monoclinic K2USi6O15 (No. 15)
functional: r²SCAN+U
number of electrons in occupied 3p states per K atom: 6.0
mean energy of the filled potassium 3p states measured from the valence band edge: -13.86 eV
number of electrons in occupied 6d states per U atom: 1.4
mean energy of the filled uranium 6d states measured from the valence band edge: -5.39 eV
number of electrons in occupied 5f states per U atom: 2.7
mean energy of the filled uranium 5f states measured from the valence band edge: -1.11 eV

triclinic KFeH4P4O14 (No. 2)
functional: r²SCAN+U+rVV10
number of electrons in occupied 3p states per K atom: 6.0
mean energy of the filled potassium 3p states measured from the valence band edge: -10.58 eV
number of electrons in occupied 3d states per Fe atom: 5.6
mean energy of the filled iron 3d states measured from the valence band edge: -5.43 eV
number of electrons in occupied 1s states per H atom: 0.4
mean energy of the filled hydrogen 1s states measured from the valence band edge: -7.57 eV

Fe2TaIn (Fm-3m)
functional: r2SCAN
number of electrons in occupied 5p states per In atom: 2.7
band center ε_5p − EF of occupied In states: -3.36 eV

monoclinic SnMoO2 (No. 13)
functional: r²SCAN+U+rVV10
number of electrons in occupied 2p states per O atom: 5.0
band center ε_2p − EF of occupied O states: -5.01 eV

hexagonal UTaB4 (No. 191)
functional: r2SCAN
number of electrons in occupied 2p states per B atom: 2.4
band center ε_2p − EF of occupied B states: -5.19 eV

orthorhombic Y2ScPtAu2In3 (No. 38)
functional: r2SCAN
number of electrons in occupied 5d states per Au atom: 9.5
band center ε_5d − EF of occupied Au states: -5.16 eV
number of electrons in occupied 5s states per In atom: 1.2
band center ε_5s − EF of occupied In states: -5.99 eV
number of electrons in occupied 5p states per In atom: 2.4
band center ε_5p − EF of occupied In states: -2.73 eV

orthorhombic AgAu10Ga2 (No. 69)
functional: r2SCAN
number of electrons in occupied 4d states per Ag atom: 9.9
band center ε_4d − EF of occupied Ag states: -4.08 eV
number of electrons in occupied 5d states per Au atom: 9.7
band center ε_5d − EF of occupied Au states: -4.48 eV
number of electrons in occupied 4s states per Ga atom: 1.2
band center ε_4s − EF of occupied Ga states: -7.80 eV

trigonal La2YO3 (No. 164)
functional: r2SCAN
number of electrons in occupied 2p states per O atom: 4.8
band center ε_2p − EF of occupied O states: -5.63 eV